[transition-state theory on optB88-vdW//r2SCAN+rVV10 (no better than guessing on published processes)] bare Ru(0001) versus amorphous SiO2 with 4.1 OH per nm², initial uptake of tricarbonyl(1,3-cyclohexadiene)ruthenium after the inhibitor trimethoxy(propyl)silane (100 Pa; a layer with a one-molecule gap in each cell wherever it stays), precursor at 10 Pa (remark: r2SCAN+rVV10 missed its lab check on sticking probabilities; first steps on ideal surfaces, not a film's selectivity; one patch of a glass that a learned potential made; the limits are for a further step that takes 1 s or no time; the slab has a lower form; this approach missed its lab check on selectivity; uptake on Ru(0001) may be too high; uptake on SiO2 may be too low): lower limit of log10 of the uptake rate on Ru(0001) over that on SiO2 (150 °C) = 1.5, upper limit of log10 of the uptake rate on Ru(0001) over that on SiO2 (150 °C) = 10.0